Simulation summary

Within DFT (PBE), Ga<sub>3</sub>AlO<sub>6</sub> [Cm, no. 8] (-2.4% uniaxial strain along [010]) is found to have a largest Al–ligand distance in the first coordination shell of 1.825 Å and a strain averaged over the two transverse directions of 0.669 %. Ag<sub>2</sub>CuAl<sub>2</sub> [Immm, no. 71] was studied in DFT (PBE), where its largest Al–ligand distance in the first coordination shell equals 2.982 Å. YAlO<sub>3</sub> (yttrium orthoaluminate) [Imma, no. 74] (-1% biaxial strain in the (001) plane) was studied in DFT (PBEsol), where its largest Al–ligand distance in the first coordination shell equals 1.896 Å and its out-of-plane strain normal to (001) equals 0.564 %. Al<sub>4</sub>AsSb<sub>3</sub> [Cmmm, no. 65] (at 4 GPa) was studied in DFT (r2SCAN), where its largest Al–ligand distance in the first coordination shell equals 3.385 Å and its ΔV/V<sub>0</sub> equals -5.443 %. AlB3N4 [Pm] (+1% uniaxial strain along [100]) was studied in rev-vdW-DF2, where its largest Al–ligand distance in the first coordination shell equals 1.965 Å and its strain averaged over the two transverse directions equals -0.137 %. NbRuCuAl [Pmmm, no. 47] (+1.6% biaxial strain in the (001) plane) was studied in DFT (r2SCAN), where its largest Al–ligand distance in the first coordination shell equals 2.686 Å and its out-of-plane strain normal to (001) equals -1.076 %. Within DFT (PBEsol), Ga<sub>2</sub>AlInAs<sub>3</sub>Sb [Pmm2, no. 25] is found to have a largest Al–ligand distance in the first coordination shell of 2.491 Å. Within DFT (PBE), Zn2GaAl3O8 [Cm] (-1.5% biaxial strain in the (001) plane) is found to have a largest Al–ligand distance in the first coordination shell of 2.101 Å and an out-of-plane strain normal to (001) of 1.746 %. Within DFT (r2SCAN), Ga4AlAs5 [Imm2] (+2.25% uniaxial strain along [010]) is found to have a largest Al–ligand distance in the first coordination shell of 2.474 Å. Within DFT (PBEsol), AgAlAs2P2 [C2] (at 1.5 GPa) is found to have a largest Al–ligand distance in the first coordination shell of 2.523 Å and a ΔV/V<sub>0</sub> of -2.558 %. AlGaB<sub>2</sub>N<sub>4</sub> [Amm2, no. 38] was studied in DFT (PBEsol), where its largest Al–ligand distance in the first coordination shell equals 1.853 Å. Ga<sub>3</sub>AlP<sub>4</sub> [Pmm2, no. 25] was studied in DFT (PBE), where its largest Al–ligand distance in the first coordination shell equals 2.380 Å.